Calculated properties

When Ti on Mg's site next to a vacancy of Mg in MgO (Fm-3m) (charge -2, spin 1, about C2v symmetry, nucleus: Ti with 6 O at 2.09 to 2.21 Å, part of the defect and with the most spin) is calculated with DD-PBE0 on HSE06 geometries (remark: not checked against measurements), the quadrupole coupling constant eQV_zz/h for titanium-47 is -36.8 MHz. We ran ωB97M-V/C-PCM//B3LYP-D4 on the oxidation of the Si-Si bond in the silicon cluster model SiHF2-SiH3 by aqueous H2O2/NH3 (3 further explicit waters, etchant at 1 mol/L, its parts already together, an alternative to the lowest path found, multistep oxidation) (remark: this method missed its lab check) and found that its effective activation Gibbs energy at 25 °C (maximum rise above the lowest preceding minimum, reactants included) is 30.9 kJ mol⁻¹. When the aqueous reaction in which H2O2 oxidizes SiH(OH)2-H at its Si–H bond (3 further explicit waters, etchant at 1 mol/L, a second alternative to the lowest path found, multistep oxidation) is calculated with PBE0-D3(BJ)/SMD//B3LYP-D4 (remark: this method missed its lab check), the effective activation Gibbs energy at 25 °C (maximum rise above the lowest preceding minimum, reactants included) is 104.1 kJ mol⁻¹. We ran RPBE on rescaled r2SCAN geometries on a free-standing 1.27 nm thick (110) film of TiAl (P4/mmm) (indices of the four-atom cell, 9 atomic layers, both faces Al-terminated) (remark: not checked against measurements) and found that its energy per atom relative to the bulk crystal at 0 K (excess atoms referenced to Al metal) is 0.185 eV per atom and its 0 K surface excess energy per nominal area with a metallic Al reservoir for off-stoichiometric atoms is 1.14 J/m². When tetragonal SrTiO3(001) with SrO termination, initially bare, after exchange of 5.0 O/nm², each for 2 Cl (1.21 nm² cell) is calculated with r2SCAN+rVV10 (remark: a rebuilt layer, which a real surface needn't reach), the highest occupied state of the slab's upper half relative to the vacuum level is -6.76 eV and the E_CBM − E_vac for the slab's top half is -4.58 eV. We ran ωB97X-D3(BJ) on the reactant complex of the gas-phase reaction Ru(C2H5)Cp(CO)2 + Si(NH2)(OSiH3)3 → Ru(NH2)Cp(CO)2 + Si(OSiH3)3(CH2CH3) (singlet; second reactant: a molecular model of an amino group on oxide; surface modeled: silicon oxynitride) and found that its length of the Ru–C bond that is cleaved in the reaction is 2.13 angstrom, its ruthenium-carbon bond order from Mayer analysis for the bond that the reaction breaks is 0.91, its length of the Si–N bond that is cleaved in the reaction is 1.70 angstrom, its silicon-nitrogen bond order from Mayer analysis for the bond that the reaction breaks is 1.35, its Ru-N bond distance (bond that forms during the reaction) is 5.46 angstrom and its Mayer bond index of the Ru-N bond that the reaction creates is 0.00. When an O atom (bonded to 1 Ga and 2 Zn; 3.29 Å from the defect) at an O vacancy (charge 0; the missing O was bonded to 1 Ga and 2 Zn; nearest metals Zn at 1.6 Å, Ga at 1.6 Å, Zn at 2.1 Å, Zn at 3.3 Å and Ga at 3.3 Å) in non-crystalline In–Ga–Zn oxide with [In]:[Ga]:[Zn] = 1:1:2 is calculated with HSE06 on r2SCAN geometries (remark: such values missed their lab check; a learned potential made the glass; includes a lasting rearrangement of the glass), the nuclear quadrupole coupling constant C_Q of ¹⁷O is 5.00 MHz. We ran r2SCAN with half a core hole on the mean spectrum of 8 random O atoms in non-crystalline In–Ga–Zn oxide with [In]:[Ga]:[Zn] = 5:1:6 (defect-free, quenched sample 7, 1 eV broadening, energy scale calibrated to ZnO's measured peak) (remark: such values missed their lab check; a learned potential made the glass) and found that its O K-edge XANES onset energy at σ = 0.25 Mb is 531.44 eV, its O K-edge XAS centroid (528–548 eV) is 538.50 eV, its 1st peak energy in O K-XANES (of 2 peaks) is 533.8 eV and its absorption peak position E_peak at the O K edge (peak 2 of 2) is 537.9 eV. We ran r2SCAN+rVV10 on a surface Ni atom (bonded to 4 Si, and to Cl of the adsorbate; 0.2 Å above the adsorbate-free surface's top heavy atom; one of 2 alike) beside intact adsorbed GeCl4 on bare Pnma-NiSi(010) (shortest cell edge along b) (coverage 0.89 per nm²) (remark: the thin slab distorts; the surface is metastable, as it has a lower form; partly dissociated, with a bond stretched by over 18%; at best metastable, as a reacted form is lower) and found that its minimum Ni–Si bond length is 2.26 angstrom, its largest bonded Ni–Si distance is 2.36 angstrom and its Ni–Cl(ads) bond length is 2.30 angstrom. We ran HSE06 (relaxed in HSE06) on H interstitial in an amorphous In-Ge mixed oxide (In:Ge = 5:1 by moles of metal) (155-atom sample no. 6, Fermi level at the conduction band minimum, against ½H2) (remark: a learned potential made the glass; not checked against measurements) and found that its defect formation energy at the lowest-energy site, q = +1 is -1.39 eV and its formation energy at the energetically preferred site for net charge -1, taking only the hydride form for the -1 state is 1.07 eV. When Sn on La's site in hexagonal La2O3 (P-3m1) (charge 0, spin 1/2, about C3v symmetry, nucleus: O with 4 La at 2.36 to 2.47 Å, 3.95 Å from the atom with the most spin) is calculated with HSE06 (remark: this charge is never the stable one), the isotropic hyperfine interaction with the oxygen-17 nucleus is -3.01 MHz, the anisotropic part b of the ¹⁷O hyperfine interaction (A∥ = a_iso + 2b) is -1.69 MHz, the ¹⁷O quadrupolar coupling constant C_Q is -0.45 MHz, the nuclear quadrupole coupling asymmetry η is 0.00, the Voronoi atomic spin population ρ is 0.021 electrons and the l = 1 component of the spin population in the atom's PAW sphere is 0.008 electrons. We ran r²SCAN on beryllium diffusing by the vacancy mechanism in hexagonal molybdenum monophosphide (P-6m2, no. 187) (on Mo's site, paired with a vacancy of Mo) (remark: a structure wasn't relaxed in its final electronic state) and found that its Q_Bader(Be), lowest-energy state is 1.57 e, its magnetic moment of Be in the lowest-energy state is 0 μB, its ground-state relaxation volume is -1.2 Å^3, its shortest Be–P interatomic distance in the most stable configuration is 2.10 angstrom and its shortest Be–Mo interatomic distance in the most stable configuration is 2.45 angstrom. We ran r²SCAN on Ti at the Co site of the Σ5 (310) symmetric tilt grain boundary about [001] in fluorite CoSi2 (1.12 solute atoms per nm²) (remark: not checked against measurements; a lower structure may exist; a lower, rearranged form isn't counted) and found that its segregation energy from the same sort of site in bulk CoSi2 (negative if bound) at the most stable site is -1.92 eV. When Rh(c-CCHCHCHCH)* → Rh* + c-CCHCHCHCH* on Rh(111) is calculated with harmonic transition-state theory on RPBE//rev-vdW-DF2 (remark: an adsorbate's ring lies on the surface, and has nearly left its metal), the log10 of the forward rate constant in s⁻¹ at 200 °C is 3.6, the log10 of the forward rate constant in s⁻¹ at 300 °C is 5.2 and the log10 of the forward rate constant in s⁻¹ at 400 °C is 6.3. When the (10-10) surface plane of hexagonal tantalum mononitride (P-62m, no. 189) (ε-phase structure, 18.0 Å slab, relaxed in the 1×1 cell, cut between atomic planes 1.50 Å apart, with Ta and N outermost on one side and Ta on the other, on the side cut with Ta outermost, for the Ta atom 1.36 Å below the outermost atom) is calculated with r²SCAN (remark: r2SCAN probably overstates the clean faces' magnetism; may depend on the slab's thickness), the outward displacement from the ideal bulk position is -0.02 angstrom, the in-plane displacement from the bulk position is 0.01 angstrom, the Bader effective charge Q is 2.01 e, the nearest Ta–N separation is 2.152 angstrom and the on-site magnetic moment m is 0.01 μB. We ran TASK on interstitial O near the interface of amorphous HfO2 on amorphous InGaZnO4 (0.0 Å into the amorphous HfO2 from interface 1, bonded to 2 O at charge +2, bonded to 1 Ga + 1 Hf + 1 Zn at charge -2) (remark: one site in one model; includes a wider rearrangement of the stack; the defect moves or rebonds away from this site; the same calculation in HSE06 missed its lab check) and found that its disproportionation energy U_eff for 2 D^q → D^(q+1) + D^(q−1), q = 0 is 1.51 eV.